Calculated properties

At the r²SCAN+U level, ZrVO4 (Cmmm) shows a splitting between the top valence band and the next same-spin band of 0.00 eV.
At the r²SCAN+rVV10 shifted to the HSE06 gap level, C8H4KNO2 (P2_1/c) shows a direct absorption edge (α = 1 μm⁻¹) of 3.88 eV, a computed absorption threshold measured from the band-gap energy of 0.07 eV, a direct absorption edge (α = 10 μm⁻¹) of 4.44 eV, a direct-transition absorption coefficient α(589 nm) of 0.00 per μm and a photovoltaic efficiency limit of a 0.5 μm film from direct optical transitions of 0.1 %.
At the r2SCAN level, Th2Zn17 (R-3m) shows an unscreened free-electron (Drude) plasma energy of 3.96 eV, a smallest eigenvalue of the unscreened plasma frequency tensor of 3.80 eV, a lowest bulk plasmon energy of 13.10 eV, a negative of the ratio of the real to the imaginary part of the permittivity at 633 nm of 0.16, an αs (opaque sample) of 33 % and a VLT (10 nm film) of 11 %.
At the r2SCAN level, BKNa2O3 (Pmmn) shows a convex hull distance ΔE_hull of 0.0 meV per atom, a cohesive energy of 4.68 eV/atom and a density ρ of 2.58 g/cm3.
At the r²SCAN+rVV10 level, AgBr3ClCs2 (Amm2) shows a total magnetic moment per atom of 0.00 μ_B/atom.
According to r2SCAN, AgPt5Si (P4/mmm) has an enthalpy of formation of -0.32 eV/atom.
At the r2SCAN level, Al2As4Ca3 (Pnnm) shows an elastic constant C44 of 50.7 GPa, an elastic constant C55 of 40.2 GPa and an elastic constant C66 of 29.4 GPa.
At the r2SCAN level, Ga4IrNiSr2 (Amm2) (remark: metallic, and in good metals electrons carry most of the heat) shows a Pugh's ductility index (B/G) of 1.94, a longitudinal sound velocity of 3.97 km/s, a S-wave velocity VS of 2.19 km/s, an average acoustic velocity of 2.44 km/s, a Debye temperature TD of 265 K and a κL,min of 0.62 W m⁻¹ K⁻¹.
At the HSE06 level, C20H14MnO10 (P-1) shows a computed minimum direct band gap of 2.38 eV.
According to r²SCAN shifted to the HSE06 gap, KLiO (Pnma) has a refractive index along the a axis at 589 nm of 1.66, a b-axis refractive index at 589 nm of 1.62 and a refractive index along the c axis at 589 nm of 1.74.
At the r2SCAN level, CuCrTiSe4 (Imma) shows an elastic constant C11 of 126 GPa, an elastic constant C12 of 51.6 GPa, an elastic constant C13 of 57.6 GPa, an elastic constant C22 of 129 GPa, an elastic constant C23 of 65.5 GPa and an elastic constant C33 of 115 GPa.
At the r2SCAN level, O6Te2Th (P2_1/c) shows an average Bader charge of Th of 2.90 e, an average Bader charge of Te of 2.38 e and an average Bader charge of O of -1.28 e.
At the r2SCAN level, Al2Mg2Tm3 (Cmmm) shows a Re(ε) at 633 nm of -3.0 and an imaginary part of the dielectric constant at a wavelength of 633 nm of 17.
At the r2SCAN level, Nb2Fe5AlB2 (P4/mbm) shows a nearest-neighbour Fe–B distance of 2.05 Å, a nearest-neighbour Fe–Al distance of 2.46 Å and a nearest-neighbour Nb–B distance of 2.46 Å.
At the r2SCAN level, Rh3Sn2Sr (P6/mmm) shows a Fermi-level density of states g(EF) in the presence of SOC of 0.34 per eV per atom.
At the r²SCAN+U+rVV10 level, Br8Fe2Rh (Cm) shows a total magnetic moment per atom of 0.00 μ_B/atom.